Calculated properties

amorphous InGaZnO4 of low density (4.75 g/cm³), Ga atom (bonded to 4 O; 4.00 Å from the defect) at an O vacancy holding one H (charge +1; as H on metal; the missing O was bonded to 3 In; nearest metals In at 2.0 Å, In at 2.2 Å, In at 2.3 Å, Ga at 3.2 Å and Zn at 3.6 Å) | r2SCAN (remark: such values missed their lab check; a learned potential made the glass) | C_Q (e²qQ/h) of ⁷¹Ga 11.3 MHz | asymmetry parameter η of the electric field gradient tensor 0.65